Calculated properties

We ran r²SCAN+rVV10 on a manganese interstitial defect in zinc-blende ZnTe (remark: the guest may have taken a host atom's site) and found that its Bader charge of the Mn atom (defect charge +1) is 0.85 e and its Bader charge of the Mn atom (defect charge 0) is 0.87 e.
We ran DFT (r2SCAN) on Mn on Al's site in rhombohedral LaAlO3 (space group R-3c) and found that its Bader charge of the Mn atom (defect charge +1) is 2.00 e, its Bader charge of the Mn atom (defect charge 0) is 1.81 e and its Bader charge of the Mn atom (defect charge -1) is 1.50 e.